Simulation summary

According to r²SCAN+rVV10, a C atom (in C4H11NSi; bonded to 3 H and Si; one of 2 alike) of the adsorbed product of the step O-SiMe2(NMe2)* + H → O-SiMe2(NMeCH2)* + H2 (earlier: SiMe2(NMe2)2 binds at O-H and loses NMe2 as HNMe2) on α-cristobalite SiO2(101) with 4.9 single silanols per nm² (coverage 0.61 per nm²) (remark: the product may have lower forms) has an interatomic distance between bonded C and H atoms of 1.09 Å, an interatomic distance between bonded C and Si atoms of 1.85 Å and a Δz above the uppermost heavy atom of the adsorbate-free surface of 2.7 Å.